Computed values

amorphous ternary oxide containing indium and zinc in a mole ratio of 1 to 5, O atom (bonded to 4 Zn; to 3 Zn without the defect; 3.35 Å from the defect) at an O vacancy holding one H (charge -1; as H on metal; the missing O was bonded to 1 In and 3 Zn; nearest metals Zn at 1.7 Å, Zn at 1.9 Å, In at 2.1 Å, Zn at 2.6 Å and Zn at 2.9 Å) by HSE06 on r2SCAN geometries (remark: such values missed their lab check; a learned potential made the glass; it may ionize in a larger cell; metals trap two of the electrons, and in HSE06 such forms are almost never as stable as charge +1) → ¹⁷O C_Q -2.76 MHz
non-crystalline In–Ga–Zn oxide with [In]:[Ga]:[Zn] = 1:4:1, O atom (bonded to 1 In and 2 Ga at 1.97 to 2.07 Å), quenched sample no. 5, free of defects by r²SCAN (remark: such values missed their lab check; a learned potential made the glass) → ¹⁷O C_Q 3.23 MHz, EFG tensor asymmetry 0.54